{"formula": "V6N", "sg": "P-31m, trigonal", "xc": "r²SCAN-L", "E_form [eV per atom]": -0.3}
{"formula": "LaGa3", "sg": "Pmmn, orthorhombic", "xc": "HSE", "E_form [eV per atom]": -0.6}
{"formula": "HfZrTa2Si2", "sg": "Cm, monoclinic", "xc": "PET-MAD-S 1.6 (machine-learned potential)", "E_form [eV per atom]": -0.7}
{"formula": "SrPt3Tl2", "sg": "P6/mmm, hexagonal", "xc": "rSCAN", "E_form [eV per atom]": -0.4}
{"formula": "LiAlTe2", "sg": "I4/mcm, tetragonal", "xc": "GGA-PBEsol", "E_form [eV per atom]": -0.6}
{"formula": "MnV2S6", "sg": "C2/m, monoclinic", "xc": "r²SCAN+D3(BJ)", "remark": "doubtful", "E_form [eV per atom]": -1.0}
{"formula": "Ti3Cu2", "sg": "I4/mmm, tetragonal", "xc": "r²SCAN+SOC", "E_form [eV per atom]": -0.1}
{"formula": "Ta2Mo", "sg": "P-3m1", "xc": "HSE", "E_form [eV per atom]": -0.1}